Calculated properties

Task: estimate the RPBE ΔSCF on r2SCAN+rVV10 geometries result for a surface Ru atom (bonded to H, O and 9 Ru, and to O of the adsorbate; 1.0 Å below the adsorbate-free surface's top heavy atom) beside the adsorbed product of the step H2O → OH* + H* (H2O dissociates at a bond to H) on Ru(0001), with a quarter layer of O in hcp hollows (2×2) (coverage 0.99 per nm²) (remark: the product may have lower forms).
Answer: binding energy of the Ru 3d5/2 photoemission line (zero at the Fermi level, calibrated using one measured line) 280.23 eV and Ru 3d5/2 binding energy shift relative to the substrate peak 0.24 eV

Task: estimate the RPBE ΔSCF on r2SCAN+rVV10 geometries result for a surface Ru atom (bonded to 6 Al and 4 Ru, and to Mo of the adsorbate; level with the adsorbate-free surface's top heavy atom) beside reacted MoOCl4 (split into Cl3MoO (on Al and Ru) and Cl (on Al and Ru)) on clean RuAl(110) (surface coverage 1.00 nm⁻²) (remark: its lab check passed, but had no case like this; its calibration, in a metal, may not carry over; other products may be lower).
Answer: binding energy of the Ru 3d5/2 photoemission line (zero at the Fermi level, calibrated using one measured line) 279.29 eV